DFT results

We ran r²SCAN+rVV10 on the reaction O-H* + V(NMe2)4 → O-V(NMe2)3* + HNMe2 (first ligand exchange) on hydroxylated m-HfO$_2$($\bar{1}$11) (2.3 terminal OH nm⁻², 2.3 bridging OH nm⁻²) (1.31 nm² cell) and found that its d(H–N) at the TS (bond formed) is 1.20 Å, its d(V–O) at the TS (bond formed) is 2.99 Å, its TS bond length of the O–H bond that is cleaved is 1.30 Å, its TS bond length of the V–N bond that is cleaved is 2.01 Å and its lower bound on the TS imaginary frequency is 537 cm-1. We ran r²SCAN+rVV10 on the reaction Si-H* + SiH3(NiPr2) → Si-SiH3* + HNiPr2 (ligand exchange on a hydrogen-ended surface) on Si$_{0.5}$Ge$_{0.5}$(100)-(2×1):H surface (one H per dimer atom) (1.22 nm² cell) (remark: one random arrangement of the alloy) and found that its d(H–N) at the TS (bond formed) is 1.04 Å, its R(Si-Si) in the transition-state geometry, new bond is 2.90 Å, its TS bond length of the Si–H bond that is cleaved is 2.46 Å, its TS bond length of the Si–N bond that is cleaved is 1.90 Å and its lower bound on the TS imaginary frequency is 41 cm-1.